Computed values

rev-vdW-DF2 run on AlF3/Al-terminated Al3Ta(110) with an C precoverage of 8.6 nm⁻², 1.4 nm² cell (remark: the surface itself rearranges; the layer rearranges into a lower form than its reference; the layer has a lower arrangement that the search missed; may include a further rebuilding of the surface) finished: Δφ on adsorption = 0.43 eV, largest harmonic frequency of the adsorbed species = 825 cm⁻¹
rev-vdW-DF2 run on AlI3 adsorption on Al-terminated θ-phase CuAl2(001) bearing 2.2 preadsorbed acetylacetonate ligands per nm², 1.83 nm² cell, acac: acetylacetonate (remark: the layer rearranges into a higher form than its reference, and a lower one may exist; the layer has a lower arrangement that the search missed) finished: Δφ on adsorption = 0.35 eV, largest harmonic frequency of the adsorbed species = 320 cm⁻¹